{"formula": "monoclinic HfO2", "case": "Sn–C complex (Sn_{Hf}–C_{O}), charge -1, spin 1/2, on the O site with 4 Hf at a mean 2.20 Å, about C1 symmetry, nucleus: Hf with 6 O at 2.03 to 2.28 Å and 1 C at 2.24 Å, 2.24 Å from the atom with the most spin", "xc": "hybrid DFT (HSE06)", "remark": "this charge is never the stable one", "net spin on the atom (in its Voronoi cell) [electrons]": 0.034, "net s spin on the atom (in its PAW sphere) [electrons]": 0.002, "net p spin on the atom (in its PAW sphere) [electrons]": 0.004, "net d spin on the atom (in its PAW sphere) [electrons]": 0.021}
{"formula": "bare monoclinic ZrO2(001) substrate", "case": "ordered monolayer of the phosphonic acid C4H11O3P (R-PO(OH)2 → RPO3H* + H*, R = butyl, H* on a surface anion), 3.73 molecules per square nanometre, with 1 in the computational cell", "xc": "BEEF-vdW on rev-vdW-DF2 geometries", "remark": "not checked against measurements; the surface may rebuild to a lower form", "reaction energy per molecule (from the uncoated surface and the gas, negative if favourable) [eV]": -2.57}
{"formula": "a-In–Ga–Zn–O with cation ratio In:Ga:Zn = 1:2:1", "case": "O atom (bonded to 1 In, 1 Ga and 1 Zn; 3.03 Å from the defect) at an O vacancy (charge +2; the missing O was bonded to 1 In and 2 Ga; nearest metals In at 2.4 Å, Ga at 2.4 Å, Zn at 2.7 Å, Zn at 2.8 Å and Zn at 3.0 Å)", "xc": "DFT (r2SCAN)", "remark": "not checked against measurements; a learned potential made the glass; without the cell's charged background, about 0.2 eV higher per unit of positive charge; with the core hole its sign may differ", "initial-state O 1s binding-energy shift (relative to its element's mean in the defect-free film) [eV]": -0.41, "initial-state O 1s binding-energy shift (relative to the same atom without the defect) [eV]": -0.10}
{"formula": "Ni", "sg": "Fm-3m", "case": "pure shear stress on the (110) plane in the [001] direction", "xc": "DFT-PBEsol", "remark": "past the first instability in PBEsol", "shortest Ni-Ni distance (among the unstrained crystal's neighbours, at the highest stress) [Å]": 2.28, "longest Ni-Ni distance (among the unstrained crystal's neighbours, at the highest stress) [Å]": 2.82}